First-principles data

According to PBEsol + Boltzmann transport with a constant relaxation time, elemental mercury [R-3m] (r2SCAN-relaxed structure) (remark: the same calculation in r2SCAN missed its lab check on Hall coefficients for a constant mean free path; the lattice has imaginary phonons at 295 K in one or more functionals) has an ordinary R_H (B ∥ a, B → 0, 295 K) of -0.793 ×10⁻¹⁰ m³/C, an ordinary part of the weak-field Hall coefficient at 295 K for H//c (R_H < 0 if electron-like) of -0.631 ×10⁻¹⁰ m³/C and an orientation-averaged normal Hall coefficient at 295 K (low field, negative for n-type conduction) of -0.739 ×10⁻¹⁰ m³/C.